## Sn5O(PO4)6 (space group R-3)
DFT-r2SCAN results
high-frequency relative permittivity: 2.58
ionic dielectric constant ε_ion: 5.33
real part of the refractive index: 1.61
birefringence δ: 0.032
reflectivity below the band gap: 0.054
electronic polarizability: 44.2 Å³ per formula unit

## CI₃LiN₂Sr₂ (space group Fd3̄m)
DFT-r2SCAN results
high-frequency relative permittivity: 3.83
ionic dielectric constant ε_ion: 7.18
real part of the refractive index: 1.96
birefringence δ: 0.000
reflectivity below the band gap: 0.105
electronic polarizability: 26.1 Å³ per formula unit

## O₉V₃Zr (space group Cc)
r²SCAN+U and HSE06 results
high-frequency relative permittivity: 3.93
ionic dielectric constant ε_ion: 11.0
real part of the refractive index: 1.98
birefringence δ: 0.059
reflectivity below the band gap: 0.108
electronic polarizability: 26.1 Å³ per formula unit

## Li8PtO6 (space group R-3)
DFT-r2SCAN results
high-frequency relative permittivity: 3.69
ionic dielectric constant ε_ion: 6.23
real part of the refractive index: 1.92
birefringence δ: 0.036
reflectivity below the band gap: 0.099
electronic polarizability: 14.2 Å³ per formula unit

## AsMgSbSr₂ (space group Cmc2₁)
r²SCAN and r²SCAN+rVV10 results
high-frequency relative permittivity: 7.99
ionic dielectric constant ε_ion: 5.84
real part of the refractive index: 2.83
birefringence δ: 0.050
reflectivity below the band gap: 0.228
electronic polarizability: 26.0 Å³ per formula unit

## TlScSe2 (space group R-3m)
DFT-HSE06 results
high-frequency relative permittivity: 8.39
real part of the refractive index: 2.90
birefringence δ: 0.193
reflectivity below the band gap: 0.237
electronic polarizability: 17.4 Å³ per formula unit

## Bi₄Ni₄Ti₃ (space group I4̄2m)
DFT-r2SCAN results
high-frequency relative permittivity: 23.2
ionic dielectric constant ε_ion: 5.70
real part of the refractive index: 4.82
birefringence δ: 0.080
reflectivity below the band gap: 0.431
electronic polarizability: 45.3 Å³ per formula unit

## GaOPS₃ (space group P1)
DFT-HSE06 results
high-frequency relative permittivity: 4.22
real part of the refractive index: 2.05
birefringence δ: 0.256
reflectivity below the band gap: 0.119
electronic polarizability: 15.7 Å³ per formula unit